Within DFT (r2SCAN), a Ga atom (bonded to 4 O; 3.01 Å from the defect) at interstitial H (charge +1; as a hydroxyl; nearest metals Ga at 2.4 Å, Ga at 2.5 Å, Ga at 3.0 Å, Ga at 3.1 Å and Ga at 3.2 Å) in amorphous Ga2O3 (remark: not checked against measurements; a learned potential made the glass; without the cell's charged background, about 0.2 eV higher per unit of positive charge; with the core hole its sign may differ) is found to have a Ga 1s binding energy shift in the initial-state approximation, relative to the Ga mean in the pristine film of 0.05 eV and a Ga 1s binding energy shift without final-state effects, relative to the same atom in the absence of the defect of 0.14 eV.

Within DFT (r2SCAN), a Ga atom (bonded to 4 O; 3.46 Å from the defect) at an O vacancy (charge 0; the missing O was bonded to 1 Ga and 3 Zn; nearest metals Zn at 1.4 Å, Zn at 1.8 Å, Zn at 2.1 Å, Ga at 2.2 Å and Ga at 3.5 Å) in gallium zinc oxide (amorphous, 1 Ga per 1 Zn) (remark: not checked against measurements; a learned potential made the glass; with the core hole its sign may differ) is found to have a Ga 1s binding energy shift in the initial-state approximation, relative to the Ga mean in the pristine film of 0.36 eV and a Ga 1s binding energy shift without final-state effects, relative to the same atom in the absence of the defect of 0.17 eV.

Within DFT (r2SCAN), a Ga atom (bonded to 4 O; 3.94 Å from the defect) at interstitial H (charge -1; as a hydroxyl; nearest metals Ga at 2.4 Å, Zn at 2.5 Å, Zn at 2.7 Å, Ga at 3.2 Å and Ga at 3.2 Å) in gallium zinc oxide (amorphous, 2 Ga per 1 Zn) (remark: not checked against measurements; a learned potential made the glass; metals trap two of the electrons; without the cell's charged background, about 0.2 eV higher per unit of positive charge; with the core hole its sign may differ) is found to have a Ga 1s binding energy shift in the initial-state approximation, relative to the Ga mean in the pristine film of 0.06 eV and a Ga 1s binding energy shift without final-state effects, relative to the same atom in the absence of the defect of -0.20 eV.

Within DFT (r2SCAN), a Ga atom (with a share of the trapped electrons; neighbours O at 1.87, 1.88 and 1.97 Å; nearest metal In at 2.67 Å; 1.79 Å from the defect) at an O vacancy holding one H (charge -1; as H on metal; the missing O was bonded to 1 In and 2 Ga; nearest metals In at 1.8 Å, Ga at 1.8 Å, Ga at 2.4 Å, Zn at 2.8 Å and In at 2.9 Å) in amorphous phase of In-Ga-Zn-O with 2:3:1 cation stoichiometry (remark: not checked against measurements; a learned potential made the glass; metals trap two of the electrons, and in HSE06 such forms are almost never as stable as charge +1; without the cell's charged background, about 0.2 eV higher per unit of positive charge; with the core hole its sign may differ) is found to have a Ga 1s binding energy shift in the initial-state approximation, relative to the Ga mean in the pristine film of 0.35 eV and a Ga 1s binding energy shift without final-state effects, relative to the same atom in the absence of the defect of -0.03 eV.